Calculated properties

gaseous OF2, name: oxygen difluoride by G0W0@ωB97X-D3(BJ)//ωB97X-D3(BJ) -> binding energy of occupied level 1 (counted from the highest, with levels of like energy grouped) 13.4 eV, binding energy of occupied level 2 (counted from the highest, with levels of like energy grouped) 16.4 eV, binding energy of occupied level 3 (counted from the highest, with levels of like energy grouped) 17.1 eV, binding energy of occupied level 4 (counted from the highest, with levels of like energy grouped) 19.5 eV, binding energy of occupied level 5 (counted from the highest, with levels of like energy grouped) 20.0 eV
gaseous GeOF2, name: difluorooxogermanium by G0W0@ωB97X-D3(BJ)//ωB97X-D3(BJ) -> binding energy of occupied level 1 (counted from the highest, with levels of like energy grouped) 12.3 eV, binding energy of occupied level 2 (counted from the highest, with levels of like energy grouped) 14.3 eV, binding energy of occupied level 3 (counted from the highest, with levels of like energy grouped) 16.4 eV, binding energy of occupied level 4 (counted from the highest, with levels of like energy grouped) 17.2 eV, binding energy of occupied level 5 (counted from the highest, with levels of like energy grouped) 17.9 eV
gaseous Mg(NH2), name: amidomagnesium by G0W0@ωB97X-D3(BJ)//ωB97X-D3(BJ) (remark: not checked against measurements) -> binding energy of occupied level 1 (counted from the highest, with levels of like energy grouped) 7.3 eV, binding energy of occupied level 2 (counted from the highest, with levels of like energy grouped) 8.6 eV, binding energy of occupied level 3 (counted from the highest, with levels of like energy grouped) 12.0 eV, binding energy of occupied level 4 (counted from the highest, with levels of like energy grouped) 12.3 eV, binding energy of occupied level 5 (counted from the highest, with levels of like energy grouped) 15.0 eV, binding energy of occupied level 6 (counted from the highest, with levels of like energy grouped) 24.7 eV
gaseous CF3CH2I, name: 1,1,1-trifluoro-2-iodoethane by G0W0@ωB97X-D3(BJ)//ωB97X-D3(BJ) -> binding energy of occupied level 1 (counted from the highest, with levels of like energy grouped) 10.2 eV, binding energy of occupied level 2 (counted from the highest, with levels of like energy grouped) 13.2 eV, binding energy of occupied level 3 (counted from the highest, with levels of like energy grouped) 14.6 eV, binding energy of occupied level 4 (counted from the highest, with levels of like energy grouped) 15.4 eV, binding energy of occupied level 5 (counted from the highest, with levels of like energy grouped) 15.5 eV, binding energy of occupied level 6 (counted from the highest, with levels of like energy grouped) 16.0 eV
gaseous ZnMe(SH), name: methyl(sulfanyl)zinc by G0W0@ωB97X-D3(BJ)//ωB97X-D3(BJ) -> binding energy of occupied level 1 (counted from the highest, with levels of like energy grouped) 9.6 eV
gaseous HfH(vinyl)3, name: hydridotrivinylhafnium by G0W0@ωB97X-D3(BJ)//ωB97X-D3(BJ) (remark: not checked against measurements) -> binding energy of occupied level 1 (counted from the highest, with levels of like energy grouped) 9.8 eV, binding energy of occupied level 2 (counted from the highest, with levels of like energy grouped) 9.9 eV, binding energy of occupied level 3 (counted from the highest, with levels of like energy grouped) 9.9 eV, binding energy of occupied level 4 (counted from the highest, with levels of like energy grouped) 10.1 eV, binding energy of occupied level 5 (counted from the highest, with levels of like energy grouped) 10.8 eV, binding energy of occupied level 6 (counted from the highest, with levels of like energy grouped) 13.9 eV
gaseous InCl2Br, name: bromodichloroindium by G0W0@ωB97X-D3(BJ)//ωB97X-D3(BJ) -> binding energy of occupied level 1 (counted from the highest, with levels of like energy grouped) 11.4 eV
gaseous SiMe2(NEt2), name: (diethylamido)dimethylsilicon by G0W0@ωB97X-D3(BJ)//ωB97X-D3(BJ) (remark: not checked against measurements) -> binding energy of occupied level 1 (counted from the highest, with levels of like energy grouped) 6.7 eV, binding energy of occupied level 2 (counted from the highest, with levels of like energy grouped) 8.5 eV, binding energy of occupied level 3 (counted from the highest, with levels of like energy grouped) 9.3 eV, binding energy of occupied level 4 (counted from the highest, with levels of like energy grouped) 10.8 eV, binding energy of occupied level 5 (counted from the highest, with levels of like energy grouped) 11.0 eV, binding energy of occupied level 6 (counted from the highest, with levels of like energy grouped) 11.5 eV
gaseous MeCH=NH, name: ethanimine by G0W0@ωB97X-D3(BJ)//ωB97X-D3(BJ) -> binding energy of occupied level 1 (counted from the highest, with levels of like energy grouped) 10.4 eV, binding energy of occupied level 2 (counted from the highest, with levels of like energy grouped) 11.7 eV, binding energy of occupied level 3 (counted from the highest, with levels of like energy grouped) 14.2 eV, binding energy of occupied level 4 (counted from the highest, with levels of like energy grouped) 14.3 eV, binding energy of occupied level 5 (counted from the highest, with levels of like energy grouped) 15.1 eV, binding energy of occupied level 6 (counted from the highest, with levels of like energy grouped) 17.6 eV
gaseous IrO2H, name: hydridodioxoiridium by G0W0@ωB97X-D3(BJ)//ωB97X-D3(BJ) (remark: not checked against measurements) -> binding energy of occupied level 1 (counted from the highest, with levels of like energy grouped) 11.0 eV, binding energy of occupied level 2 (counted from the highest, with levels of like energy grouped) 11.4 eV, binding energy of occupied level 3 (counted from the highest, with levels of like energy grouped) 13.0 eV, binding energy of occupied level 4 (counted from the highest, with levels of like energy grouped) 13.2 eV, binding energy of occupied level 5 (counted from the highest, with levels of like energy grouped) 13.6 eV, binding energy of occupied level 6 (counted from the highest, with levels of like energy grouped) 15.3 eV
gaseous W(tBu)Cl5, name: (tert-butyl)pentachlorotungsten by G0W0@ωB97X-D3(BJ)//ωB97X-D3(BJ) (remark: not checked against measurements) -> binding energy of occupied level 1 (counted from the highest, with levels of like energy grouped) 9.6 eV, binding energy of occupied level 2 (counted from the highest, with levels of like energy grouped) 10.4 eV, binding energy of occupied level 3 (counted from the highest, with levels of like energy grouped) 10.7 eV, binding energy of occupied level 4 (counted from the highest, with levels of like energy grouped) 11.2 eV, binding energy of occupied level 5 (counted from the highest, with levels of like energy grouped) 11.4 eV, binding energy of occupied level 6 (counted from the highest, with levels of like energy grouped) 12.0 eV
gaseous TaCl3(NH2), name: amidotrichlorotantalum by G0W0@ωB97X-D3(BJ)//ωB97X-D3(BJ) (remark: not checked against measurements) -> binding energy of occupied level 1 (counted from the highest, with levels of like energy grouped) 7.0 eV, binding energy of occupied level 2 (counted from the highest, with levels of like energy grouped) 10.8 eV, binding energy of occupied level 3 (counted from the highest, with levels of like energy grouped) 11.7 eV, binding energy of occupied level 4 (counted from the highest, with levels of like energy grouped) 12.0 eV, binding energy of occupied level 5 (counted from the highest, with levels of like energy grouped) 12.4 eV, binding energy of occupied level 6 (counted from the highest, with levels of like energy grouped) 12.9 eV
gaseous PHMe, name: hydrido(methyl)phosphorus by G0W0@ωB97X-D3(BJ)//ωB97X-D3(BJ) (remark: not checked against measurements) -> binding energy of occupied level 1 (counted from the highest, with levels of like energy grouped) 9.0 eV, binding energy of occupied level 2 (counted from the highest, with levels of like energy grouped) 10.3 eV, binding energy of occupied level 3 (counted from the highest, with levels of like energy grouped) 10.8 eV, binding energy of occupied level 4 (counted from the highest, with levels of like energy grouped) 12.8 eV, binding energy of occupied level 5 (counted from the highest, with levels of like energy grouped) 14.6 eV, binding energy of occupied level 6 (counted from the highest, with levels of like energy grouped) 15.0 eV
gaseous HfCl2(NMe2)2, name: dichlorobis(dimethylamido)hafnium by G0W0@ωB97X-D3(BJ)//ωB97X-D3(BJ) (remark: not checked against measurements) -> binding energy of occupied level 1 (counted from the highest, with levels of like energy grouped) 8.9 eV, binding energy of occupied level 2 (counted from the highest, with levels of like energy grouped) 9.1 eV, binding energy of occupied level 3 (counted from the highest, with levels of like energy grouped) 11.3 eV, binding energy of occupied level 4 (counted from the highest, with levels of like energy grouped) 11.3 eV, binding energy of occupied level 5 (counted from the highest, with levels of like energy grouped) 11.6 eV, binding energy of occupied level 6 (counted from the highest, with levels of like energy grouped) 11.6 eV
gaseous MoCpH, name: (cyclopentadienyl)hydridomolybdenum by G0W0@ωB97X-D3(BJ)//ωB97X-D3(BJ) (remark: not checked against measurements; a ground state's spin is unsure) -> binding energy of occupied level 1 (counted from the highest, with levels of like energy grouped) 6.4 eV, binding energy of occupied level 2 (counted from the highest, with levels of like energy grouped) 7.2 eV, binding energy of occupied level 3 (counted from the highest, with levels of like energy grouped) 7.3 eV, binding energy of occupied level 4 (counted from the highest, with levels of like energy grouped) 7.5 eV, binding energy of occupied level 5 (counted from the highest, with levels of like energy grouped) 9.3 eV, binding energy of occupied level 6 (counted from the highest, with levels of like energy grouped) 9.6 eV